DFT results

GGA-PBEsol predicts that Hf2ZrPbO8 (P-42m) has a calculated band gap of 2.42 eV.